Computed values

formula  theory  remark  work of separation [J/m²]  work of adhesion (at most twice the metal's surface energy) [J/m²]  contact angle [degrees]
interface between Au(111) and ZrO2(110) (polar orthorhombic hafnia structure)  r2SCAN+rVV10  this method failed a lab check: a work of adhesion's change between two substrates  1.00  0.996  101